* clean tungsten (110) surface, HfI4 adsorbed on a full inhibitor layer of trimethoxy(propyl)silane (bound by Si(nPr)(OMe)3 → SiC5H13O2* + CH2O* + ½ H2; 2.0 per nm²), at a gas pressure of 10 Pa, in a 1.48 nm² simulation cell: transition-state theory on optB88-vdW//r2SCAN+rVV10 (remark: not checked against measurements; with estimated vibrations) log10(equilibrium coverage) of the molecularly adsorbed species at 250 °C, as a fraction of sites and with reactions neglected -6.1
* methylated amorphous SiO2 with 2.8 Si-CH3/nm² and 1.4 OH/nm² (model of SiOCH), methoxytrimethylsilane adsorbed, at a gas pressure of 10 Pa, in a 1.45 nm² simulation cell: transition-state theory on optB88-vdW//r2SCAN+rVV10 (remark: not checked against measurements; one patch of a glass that a learned potential made; the slab may have a lower form) log10(equilibrium coverage) of the molecularly adsorbed species at 250 °C, as a fraction of sites and with reactions neglected -4.4
* clean ruthenium (0001) surface, bis(2,4-dimethylpentadienyl)ruthenium adsorbed on a full inhibitor layer of butanethiol (bound by BuSH → C4H9S* + ½ H2; 5.7 per nm²), less one molecule per cell,, at a gas pressure of 10 Pa, in a 1.57 nm² simulation cell: transition-state theory on r2SCAN+rVV10 (remark: not checked against measurements; with estimated vibrations) log10(equilibrium coverage) of the molecularly adsorbed species at 250 °C, as a fraction of sites and with reactions neglected -9.4